Computed values

compound  symmetry  case  functional  remark  result
rutile CrO2  P42/mnm  (001) surface, 7.2 Å film  DFT-PBEsol  -  nearest-neighbor distance averaged over all atoms 1.775 Å; z_max − z_min of the slab's atomic positions 6.244 Å; shortest interatomic distance 1.697 Å
Ba2ZrTiO6  Fm-3m  neutral Ba vacancy, 30-atom cell  DFT-PBEsol  -  average outward relaxation of the first-neighbor shell around the defect 0.048 Å; displacement d_max of the most displaced host atom 0.075 Å
ordered In0.75Ga0.25As  Amm2, No. 38  neutral missing arsenic atom (next to 2 Ga and 2 In), 32-atom cell  DFT-PBEsol  doubtful  total spin moment m_s of the cell 0.444 μ_B; max. atomic spin moment m_s 0.045 μ_B
ordered InSe0.75S0.25  C2/m, No. 12  2D form, 2 layers  revPBE+D3  -  ionization potential (IP) 5.4 eV
In5PAs4  R3m  (11-20) surface, 8.6 Å film  DFT-PBEsol  -  ionization potential (IP) 5.0 eV
In5Sb4Bi  R3m, No. 160  -  SevenNet-l3i5 (machine-learned potential)  -  Voigt–Reuss–Hill shear modulus 11.44 GPa; VRH-averaged elastic modulus E 31.22 GPa; elastic modulus C11 54.63 GPa; elastic modulus C12 30.86 GPa; elastic modulus C13 29.35 GPa; elastic modulus C33 59.12 GPa
Sc4COCl4  P2/m, No. 10  2D form, 1 layer  SevenNet-l3i5 (machine-learned potential)  doubtful: it includes the strain energy of another functional's geometry  formation enthalpy -2.0 eV per atom
Pd2GaSb  Pmn21  (100) surface, 3.7 Å film  DFT-PBE  -  D(E) averaged from about 0.2 eV below to about 0.2 eV above E_F 0.530 states/eV per atom
LiO4I  I41/a  sheet, 3 layers  PBE0@PBE  -  ionization potential (IP) 10.4 eV
Si2CGe  R3m  -  DFT-PBEsol  -  lattice constant a 3.512 Å; c 17.70 Å; density 3.710 g/cc; nearest-neighbor distance averaged over all atoms 2.043 Å; shortest interatomic distance 1.900 Å
(10-10)-oriented InAlO3 surface  P6_3/mmc, No. 194  8.5 Å film  PBE0@PBE  -  calculated minimum direct band gap 3.854 eV
(100)-oriented Bi2Se3 surface  Pnma, No. 62  11.6 Å film  DFT (LDA)  -  conduction band minimum below the vacuum level 4.5 eV
(010)-oriented TiTa surface  Cmmm, No. 65  13.9 Å film  DFT-PBEsol  -  work function Φ 4.1 eV
(100)-oriented HfGeO4 surface  Cmmm, No. 65  6.5 Å film  DFT-PBEsol  -  calculated minimum direct band gap 1.670 eV
(010)-oriented ordered In0.25Ga0.25Al0.5P surface  Cm, No. 8  6.0 Å film  DFT-PBEsol  -  conduction band minimum below the vacuum level 4.9 eV
(110)-oriented face-centered cubic Ru surface  -  5.4 Å film  DFT-PBEsol  doubtful: it includes the strain energy of another functional's geometry  surface energy 3.2 J/m2